Computed values

* gaseous BMe2(NHtBu)⁺, doublet, cation of: (tert-butylamino)dimethylborane: ωB97X-D3(BJ) Hirshfeld charge on the B atom 0.27 e, Hirshfeld charge on each methyl ligand 0.05 e, Hirshfeld charge on the tert-butylamido ligand 0.62 e, Hirshfeld spin population on the B atom 0.04, Hirshfeld spin population on each methyl ligand 0.06, Hirshfeld spin population on the tert-butylamido ligand 0.85